DFT results

crystal & space group & system & theory & remark & surface energy σ [J m⁻²] \\
\hline
monoclinic Ca₂Ir₂Al₃(100) surface & C2/m, #12 & film thickness 9.4 Å & DFT (LDA) & doubtful: it includes the strain energy of another functional's geometry & 1.5 \\
tetragonal WRu₂Si(110) surface & P4/mmm, #123 & film thickness 6.0 Å & HSEsol+SOC & doubtful: it includes the strain energy of another functional's geometry & 3.1 \\
hexagonal Ti₃ZnN(101̄0) surface & P6₃/mmc, #194 & film thickness 14.7 Å & DFT (r2SCAN) & - & 2.1 \\
orthorhombic K₂Pd₃Te₄(001) surface & Fmmm, #69 & film thickness 6.7 Å & optB88-vdW & - & 0.2 \\
V5Al2 & C2/m & (100) surface, 9.1 Å film & DFT-PBEsol & - & 2.6 \\
rhombohedral RbTlI₂(112̄0) surface & R3m, #160 & film thickness 9.8 Å & DFT-PBEsol & - & 0.1 \\
monoclinic Mg₂Cd₃S₂Se₃(010) surface & Cm, #8 & film thickness 4.2 Å & DFT (r2SCAN) & - & 0.4 \\
orthorhombic Au₄ZnGe(010) surface & Fddd, #70 & film thickness 11.3 Å & SevenNet-l3i5 (machine-learned potential) & - & 0.7 \\
VIr3In2 & P4/mmm & (110) surface, 6.2 Å film & DFT (r2SCAN) & - & 1.8 \\
CaTaIr & P4/nmm & (100) surface, 8.9 Å film & DFT-PBEsol & - & 1.7 \\
monoclinic GeSiO₄(010) surface & Pc, #7 & film thickness 14.2 Å & DFT (r2SCAN) & - & 1.7 \\
cubic ZrRuFeSn(110) surface & F4̄3m, #216 & film thickness 8.9 Å & DFT (r2SCAN) & - & 1.7 \\
monoclinic ScMo₅(100) surface & C2/m, #12 & film thickness 9.6 Å & DFT-PBEsol & - & 3.4 \\
tetragonal CaY₄Rh₅(110) surface & P4/mmm, #123 & film thickness 4.8 Å & PET-OMat-S (machine-learned potential) & - & 1.1 \\
orthorhombic Ni₂MoGe₃(110) surface & Pmc2₁, #26 & film thickness 9.8 Å & DFT-PBEsol & - & 2.0 \\
tetragonal W₃Cr₂(001) surface & P4/mmm, #123 & film thickness 7.6 Å & PET-OMat-S (machine-learned potential) & - & 3.7 \\
rhombohedral MgHf₂C(112̄0) surface & R3m, #160 & film thickness 4.9 Å & HISS & doubtful: it includes the strain energy of another functional's geometry & 2.3 \\
BaLaNi2As2 & P-3m1 & (11-20) surface, 4.1 Å film & vdW-DF-C09 & doubtful: it includes the strain energy of another functional's geometry & 1.3 \\
rhombohedral RhTeS₂(112̄0) surface & R3̄m, #166 & film thickness 8.8 Å & hybrid DFT (HSE06) & doubtful: it includes the strain energy of another functional's geometry & 0.6 \\
tetragonal LiCdPSe₄(100) surface & I4̄, #82 & film thickness 15.4 Å & DFT (r2SCAN) & - & 0.3 \\
cubic IrRhZnAl(110) surface & F4̄3m, #216 & film thickness 4.2 Å & OFR2 & doubtful: it includes the strain energy of another functional's geometry & 2.2 \\
rhombohedral Fe₃Ni(0001) surface & R3̄m, #166 & film thickness 4.8 Å & MEAM (force field) & - & 2.4 \\
Ru6Al5P & Immm & (001) surface, 18.8 Å film & r2SCAN+D3(BJ)-ATM & doubtful: it includes the strain energy of another functional's geometry & 2.7 \\
orthorhombic LaSO(110) surface & Cmce, #64 & film thickness 8.0 Å & MACE-MPA-0 (machine-learned potential) & - & 0.9 \\